First-principles data

r2SCAN predicts that Cu_Mg in Mg2AgAlS4 (I-42m) (sublattice concentration 1/10) has a M_tot per cell of 1 μ_B and a maximum spin magnetic moment on a single atom of 0.387 μ_B. r2SCAN gives SrLaCuSe3 (010) (P21/m) (6.2 Å thick layer) a theoretical E_g^dir of 1.354 eV. HSE06 predicts that Nb_Si in 3C-carborundum (F-43m) (sublattice concentration 1/27) (remark: doubtful) has a M_tot per cell of 0.250 μ_B and a maximum spin magnetic moment on a single atom of 0.116 μ_B. OFR2 predicts that Sc_Zr (next to 2 Ni and 10 Si) in Zr2NiSi3 (Fmmm) (sublattice concentration 1/8) has an average DOS within approximately ±0.4 eV of the Fermi level of 0.313 states/eV per atom. PBEsol+D3(BJ) predicts that Cd3ZnS2Te2 (11-20) (P3m1) (10.7 Å thick layer) has an electron affinity χ of 4.2 eV. PBEsol gives the (11-20) surface of KAuCl2 (P63/mmc) (9.9 Å film) a VBM depth below vacuum of 6.1 eV. r2SCAN gives strontium fluorotitanate (110) (Fm-3m) (9.1 Å thick layer) an electron affinity χ of 4.7 eV. SCAN+rVV10 gives neutral P_Mn in MnPdP (P31m) (27-atom cell, chemical potentials of the pure elements) (remark: doubtful: it includes the strain energy of another functional's geometry) an E_form of 2.5 eV. r2SCAN+SOC gives Sb substituting for Si in MgCu2SiS2Se2 (Fmm2) (1 in 4) (remark: doubtful: it includes the strain energy of another functional's geometry) a substitution energy of 2.2 eV. r2SCAN predicts that CaPdGa2Si (C2) has an a-axis lattice constant of 5.830 Å, a unit-cell edge length c of 4.083 Å, a mass density of 5.734 g/cc, an average nearest-neighbor distance ⟨d_NN⟩ of 2.595 Å and an average distance d_avg from Ca to the 16 nearest atoms of 3.268 Å. HSE06 gives V substituting for Mn in MnAl (Pm-3m) (1 in 16) an average DOS within approximately ±0.4 eV of the Fermi level of 0.336 states/eV per atom, a spin polarization P close to the Fermi level of -45.12 %, a M_tot per cell of 57.16 μ_B and a maximum spin magnetic moment on a single atom of 3.922 μ_B. PBEsol gives Rb2PdSSe (Cmc21) a volume of 28 Å³/atom. HSE12s predicts that O_N (site 4 of 4) in TaNb2N3 (Imm2) (sublattice concentration 1/12) has an average DOS within approximately ±0.4 eV of the Fermi level of 0.104 states/eV per atom. DD-RSH-CAM gives Sn_Sb (site 3 of 3) in Ga2AlAsSb2 (P2) (sublattice concentration 1/8) (remark: doubtful) a theoretical width of the largest electronic gap close to E_F of 0.277 eV, a M_tot per cell of 0.500 μ_B and a maximum spin magnetic moment on a single atom of 0.077 μ_B. SOGGA gives SrPd12 (Immm) an average DOS within approximately ±0.4 eV of the Fermi level of 1.428 states/eV per atom. MACE-MPA-0 (machine-learned potential) gives Mn2FePtNi4 (Cmmm) (remark: doubtful: it relaxed to a cell whose proportions differ from the given one's by over 8%) a Hill shear modulus of 77.81 GPa, an E_Hill of 200.1 GPa, a max. Γ phonon freq. (computed cell) of 260.0 cm^-1, a mixing energy relative to Mn3PtNi4 and Fe3PtNi4 in the Cmmm structure of 24.95 meV per atom, a ν_H of 0.286 and a speed of sound (longitudinal, polycrystalline) of 5.076 km/s.